{"compound": "Pb₃Mg₂Se₅", "space_group": "R3̄m, No. 166", "system": "+1% biaxial strain in the (11-20) plane", "method": "DFT-r2SCAN", "volume [Å3/atom]": 26.1}
{"compound": "Cd₂Sn₂STe₃", "space_group": "P4mm, No. 99", "method": "v2-sregTM", "mean density of states in a window of roughly ±0.2 eV centred on EF [states/eV per atom]": 0.258}